Simulation summary

crystal & case & functional & remark & result \\
\hline
gaseous B(OMe)2⁺ & singlet, cation of: dimethoxoboron & ωB97X-D3(BJ) & - & Hirshfeld charge on the B atom 0.60 e; Hirshfeld charge on each methoxo ligand 0.20 e \\
gaseous BEtCl2⁻ & doublet, anion of: dichloro(ethyl)borane & ωB97X-D3(BJ) & the ion is at best metastable & Hirshfeld charge on the B atom -0.13 e; Hirshfeld charge on the ethyl ligand -0.29 e; Hirshfeld charge on each Cl atom -0.29 e; Hirshfeld spin population on the B atom 0.67; Hirshfeld spin population on the ethyl ligand 0.12; Hirshfeld spin population on each Cl atom 0.11 \\